DFT (r2SCAN) gives FeNb₆Sn (Pm-3) a total magnetic moment per atom of 0.00 μB per atom.